N_O point defect close to the interface of amorphous Al₂O₃ on amorphous InGaZn₄O₇, layer: amorphous InGaZn₄O₇, distance from interface 1: 2.2 Å, bonded atoms: 4 Zn by TASK (remark: one site in one model; the glass itself may hold the carrier; includes a wider rearrangement of the stack; the same calculation in HSE06 missed its lab check) => defect level (+5/+4) above E_V of a-InGaZn₄O₇ 0.33 eV, defect level (+4/0) above E_V of a-InGaZn₄O₇ 0.23 eV
interstitial Ga near the interface of amorphous HfO2 on amorphous InGaZn4O7, 0.1 Å into the amorphous HfO2 from interface 2, bonded to 5 O at charge +3, bonded to 5 O at charge +1 by HSE06 (remark: one site in one model; one charge is only metastable; this method missed its lab check) => defect level (+3/+2) above E_V of a-InGaZn₄O₇ 4.12 eV, (+3/+2) charge transition level below the CBM of amorphous InGaZn₄O₇ -1.65 eV, defect level (+3/+2) above E_V of a-HfO₂ 4.14 eV, (+3/+2) charge transition level below the CBM of amorphous HfO₂ 1.42 eV, defect level (+3/+1) above E_V of a-InGaZn₄O₇ 3.11 eV, (+3/+1) charge transition level below the CBM of amorphous InGaZn₄O₇ -0.64 eV